## B8F2Nb5 [Immm]
r²SCAN results
spin polarization of the current (negative for minority spin): 0.0 %

## TlSe-type thallium indium disulfide [I4/mcm]
r²SCAN, averaged at 300 K results
⟨m_h*⟩: 0.65 mₑ